Q: What does r²SCAN give for the neutral N vacancy (V_N) (site 3 of 4) in ZnAl4GeN6 (space group #8) (calculated in a cell of 36 atoms)?
A: The average nearest-neighbor outward relaxation at the defect site is -0.032 angstrom and the maximum atomic displacement in the host lattice is 0.077 angstrom.